formula  symmetry  method  shortest Mg–O bond length [Å]  shortest Bi–O bond length [Å]  shortest Pa–O bond length [Å]
BiMgPaO₆  P312  DFT-r2SCAN  2.09  2.10  2.20